{"formula": "diamond cubic Si", "sg": "Fd-3m", "case": "Ga on Si's site next to a vacancy of Si, charge 0, spin 1/2, about Cs symmetry, nucleus: Si with 4 Si at 2.35 to 2.36 Å, 3.83 Å from the atom with the most spin, mean of 2 alike", "xc": "HSE06", "remark": "the isotropic part lacks core polarization", "²⁹Si Fermi contact term [MHz]": -27.4, "silicon-29 dipolar hyperfine coupling constant (A∥ − A_iso)/2 [MHz]": -4.76}